formula  symmetry  system  theory  result
monoclinic Ni₅(TeO₃)₄Br₂  C2/c  scheme: MBD-FI, parts: layers  HSE06+MBD-FI (on r²SCAN+U+rVV10's structures)  exfoliation energy at the HSE06+MBD-FI level 21.3 meV Å⁻²
double perovskite barium indium niobate  -  -  DFT-r2SCAN  ρ 6.70 g/cm³; energy above the convex hull of competing phases -61 meV per atom; cohesion energy 5.88 eV per atom